* 2H-aluminum nitride, complex formed by sulfur incorporated on the nitrogen sublattice and zirconium incorporated on the aluminum sublattice, charge +1, spin 1/2, about Cs symmetry, nucleus: Al with 3 N at 1.85 to 1.86 Å and 1 S at 2.20 Å, 3.83 Å from the atom with the most spin: PBEsol on HSE06 geometries ²⁷Al quadrupolar coupling constant 11.1 MHz, site spin magnetisation (Voronoi-cell integration) 0.019 electrons